Calculated properties

Pt2In2Sn (P6_3/mmc, #194), (0001) surface / RPBE (remark: relaxed again to a volume 11% larger than its try's) / RPBE-calculated carbon adsorption energy ΔE_C*: 4.43 eV / CH3 adsorption energy (RPBE): 1.07 eV / RPBE-calculated ΔE_ads(C) − ΔE_ads(CH3): 3.36 eV
Ti2Pd2In (P4/mbm, #127), (201) surface / RPBE / RPBE-calculated carbon adsorption energy ΔE_C*: 1.80 eV
AcCuSn (P6_3/mmc, #194), (10-12) surface / RPBE / RPBE-calculated carbon adsorption energy ΔE_C*: 2.57 eV
beta-NiAl, (110) surface / RPBE / RPBE-calculated carbon adsorption energy ΔE_C*: 2.79 eV
ReGaSi (P4/nmm, #129), (001) surface / RPBE / RPBE-calculated carbon adsorption energy ΔE_C*: 2.66 eV / RPBE-calculated oxygen adsorption energy ΔE_O*: 0.47 eV / difference in energy of adsorption (C minus O) at the GGA-RPBE level: 2.18 eV
ZrNiGa (P-62m, #189), (11-21) surface / RPBE / RPBE-calculated carbon adsorption energy ΔE_C*: 1.73 eV
HfPd2Pt (P4/mmm, #123), (111) surface / RPBE / RPBE-calculated carbon adsorption energy ΔE_C*: 3.51 eV
ScPdAu2 (P4/mmm, #123), (111) surface / RPBE (remark: relaxed again to a volume 8% larger than its try's) / RPBE-calculated carbon adsorption energy ΔE_C*: 4.12 eV / CH3 adsorption energy (RPBE): 0.94 eV / RPBE-calculated ΔE_ads(C) − ΔE_ads(CH3): 3.18 eV